[DD-RSH-CAM] Al7BN8 (space group Cm, monoclinic), Er replacing B, alloy with ordered site occupancies (remark: this charge state isn't settled): closest erbium–nitrogen distance, charge state +1 = 2.17 Å, erbium displacement from the lattice site in the +1 charge state = 0.15 Å, closest erbium–nitrogen distance, charge state 0 = 2.19 Å, erbium displacement from the lattice site in the 0 charge state = 0.18 Å, closest erbium–nitrogen distance, charge state -2 = 2.17 Å, erbium displacement from the lattice site in the -2 charge state = 0.16 Å
[HSE06] YAl3N4 (space group Cm, monoclinic), Er replacing Al, alloy with ordered site occupancy, 2a crystallographic site with 4 adjacent nitrogen atoms, 1.96 Å away on average (remark: this charge state isn't settled): closest erbium–nitrogen distance, charge state +1 = 2.19 Å, erbium displacement from the lattice site in the +1 charge state = 0.06 Å, closest erbium–nitrogen distance, charge state 0 = 2.20 Å, erbium displacement from the lattice site in the 0 charge state = 0.08 Å